First-principles data

Ta in place of one Ti atom in the top plane of the Si/Ti-terminated C54-TiSi2(131) surface (axes a < b < c) was studied in rev-vdW-DF2, where its height of Ta relative to the top atomic plane of the clean surface equals -0.12 Å, its Δr(Ta) relative to the lattice site equals 0.08 Å, its shortest Ta–Si distance equals 2.55 Å, its shortest Ta–Ti distance equals 3.02 Å, its QTAIM charge of Ta equals 0.70 e and its largest shift in a host atom's position equals 0.06 Å.
Ta in place of one Ti atom 2.2 Å below the TiN(100) surface was studied in rev-vdW-DF2, where its height of Ta relative to the top atomic plane of the clean surface equals -2.17 Å, its Δr(Ta) relative to the lattice site equals 0.03 Å, its shortest Ta–N distance equals 2.15 Å, its shortest Ta–Ti distance equals 2.94 Å, its QTAIM charge of Ta equals 1.83 e and its largest shift in a host atom's position equals 0.06 Å.